Calculated properties

compound & system & functional & remark & segregation energy from interstitial solution in bulk copper to the energetically most favourable site (negative if bound) [eV] \\
\hline
hydrogen at the Σ5 (001) twist grain boundary in face-centered cubic copper & 1 solute atom per 0.64 nm² & RPBE & the same calculation in r2SCAN missed its lab check & -0.10 \\